{"formula": "m-HfO2", "case": "Ba–H defect pair (Ba_Hf–H_i), charge -3, C1 symmetry", "xc": "r2SCAN", "remark": "may depend on the cell's size and k-points", "bond length H-Hf (the shortest at the defect) [Å]": 2.030, "net spin moment [μB]": 0}